CdIn₂Te₂Se₂ (C2) / DFT-r2SCAN / crystallographic density Dx: 5.43 g/cc / ΔE vs. competing phases: 10 meV/atom
NpVB₄ (P6/mmm) / DFT-r2SCAN / volume per atom: 9.5 Å^3/atom
Cs₃NaCoH₆ (R-3m) / DFT-r2SCAN / magnetic moment per atom: 0.00 μB per atom
YBiO₄ (P2/c) / DFT-r2SCAN / bulk modulus B: 134 GPa
KFePdF₆ (Pmmm) / r²SCAN linear response, mean field / molecular-field Néel point from a linear-response calculation: 1005 K
UO₂Br₂ (Pnma) / r²SCAN+rVV10 / magnetic moment per atom: 0.00 μB per atom
CdVO₃Cl (C2/m) / r²SCAN+rVV10 / magnetic moment per atom: 0.00 μB per atom
Ba₂Pt₂Sn (Fdd2) / DFT-r2SCAN / magnetic moment per atom: 0.00 μB per atom